{"compound": "Pd3Hf", "space_group": "Pm-3m", "system": "substitutional Ti impurity at the Hf site, 1 out of 8", "method": "LDA", "remark": "doubtful: the average over energy may be far from the value at the Fermi level itself, and can even change the other way", "density of states within about 0.4 eV of the Fermi level [states/eV per atom]": 0.398}
{"compound": "Zn3Rh2IrZr3", "space_group": "P31m", "system": "neutral N interstitial defect, 27 atoms per supercell", "method": "TASK", "density of states within about 0.4 eV of the Fermi level [states/eV per atom]": 0.597}